First-principles data

Formula	Symmetry	System	Functional	Result
BaZnO2	P3_121, trigonal	(10-10) plane strained biaxially by -2.4%, remaining dimensions unchanged	mBJ	harmonic mean of the directional hole effective masses 3.323 mₑ
Pb5Bi2OSe	P4/mmm	-	DFT-PBEsol	elastic stiffness c33 106.5 GPa; elastic stiffness c44 8.51 GPa; Poisson's ratio (Voigt–Reuss–Hill average) 0.348; longitudinal acoustic velocity (polycrystalline average) 2.765 km/s; transverse acoustic velocity v_T in polycrystalline form 1.334 km/s; Debye temperature from elastic constants 145.2 K